DFT results

compound & symmetry & system & theory & remark & result \\
\hline
HfCu2Al & Fm-3m & on the lattice of TiCu2Al & DFT (r2SCAN) & - & mean nearest-neighbour distance 2.590 Å; average of the 8 shortest interatomic distances from the Hf site 2.590 Å \\
LiTiRhGe & F-43m, No. 216 & using the LiHfRhGe cell parameters & LMBJ & - & calculated direct band gap 1.480 eV \\
PtNiGe & P4/nmm, No. 129 & - & SevenNet-0 (machine-learned potential) & - & volume 14 Å³/atom \\
TiNiSi4 & P4/mmm, No. 123 & +0.8% (100) biaxial strain & SCAN+rVV10 & - & volume 15 Å³/atom \\
YZr2N3 & I4/mmm, No. 139 & - & r²SCAN-L & - & calculated band gap 0.0 eV \\
LaScZn2 & Fm-3m, No. 225 & - & PET-OMAD-S (machine-learned potential) & - & ΔEf -0.3 eV atom⁻¹ \\
Ag2ZnSiS4 & I-42m, No. 121 & - & DFT (r2SCAN) & - & volume 21 Å³/atom \\
Mg2HgZnTe4 & Pmm2 & - & N12 & - & ΔEf -0.4 eV atom⁻¹ \\
Zr2Cu3Si & R-3m, No. 166 & using the Zr2Rh3Si cell parameters & PBEsol+SOC & doubtful: a missing or small moment may come from starting with too little spin, or none & magnetic moment 0.0 μ_B/atom \\
CuPbAsO4 & P-1, No. 2 & +1.5% (001) biaxial strain, out-of-plane dimension fixed & hybrid DFT (HSE06) & - & calculated direct band gap 3.362 eV \\
V3Mo2 & Fmmm, No. 69 & - & r²SCAN-L & - & N(E) within ~0.4 eV of EF 1.121 states/eV per atom \\
TiZr3S5Se3 & P3m1 & - & r²SCAN+rVV10 & doubtful: the gap is so narrow that the bands may be inverted & CBM effective mass 0.32 m_0 \\
Sr4SnTe5 & I4/mmm & -0.75% uniaxial strain along [001] & DFT (r2SCAN) & - & mean transverse normal strain 0.080 % \\
antiperovskite Ti3InN & - & +2% (001) biaxial strain, out-of-plane dimension fixed & hybrid DFT (HSE06) & - & calculated band gap 0.0 eV \\
BaCaH2O2At2 & Cm & - & hybrid DFT (HSE06) & - & volume 26 Å³/atom \\
BaSr3H4As4 & Imm2 & - & DFT (LDA) & - & volume 23 Å³/atom \\
BaAg2Sn & R-3m, No. 166 & - & DFT (r2SCAN) & - & electrical resistivity at 300 K 33 uOhm cm \\
ZnHfN2 & R-3m & - & DFT-PBEsol & doubtful: two programs disagree under PBEsol & energy relative to the P3m1 phase 104.5 meV atom⁻¹ \\
BeLi2Cl4 & I-42m, No. 121 & - & r²SCAN+SOC & - & volume 22 Å³/atom \\
BiTeS & C2/m, No. 12 & uniaxial strain ∥ [010]: +3.6% & DFT-PBEsol & - & lowest q = 0 optical phonon frequency ν_opt (minus sign if imaginary) 28.71 cm^-1 \\
SrMo2SiGeC & P4mm, No. 99 & - & r²SCAN+SOC & - & N(E) within ~0.4 eV of EF 0.428 states/eV per atom; mixing energy relative to SrMo2Si2C and SrMo2Ge2C in the P4/mmm structure -3.891 meV atom⁻¹ \\
PbSiS4 & I-4, No. 82 & - & DFT (r2SCAN) & - & ρ_calc 3.779 g/cm^3; mean nearest-neighbour distance 2.192 Å; lattice parameter a 5.828 Å; lattice parameter c 9.405 Å; average of the 4 shortest interatomic distances from the Pb site 2.540 Å \\
Cu4Hg2SiGeS8 & Pm, No. 6 & - & hybrid DFT (HSE06) & - & average of the 4 shortest interatomic distances from the Hg site 2.565 Å \\
Eu2CuZn & R3m, No. 160 & - & rVV10 & - & ρ_calc 6.392 g/cm^3; mean nearest-neighbour distance 2.825 Å; lattice parameter a 4.347 Å; lattice parameter c 20.61 Å; average of the 6 shortest interatomic distances from the Eu site 3.151 Å \\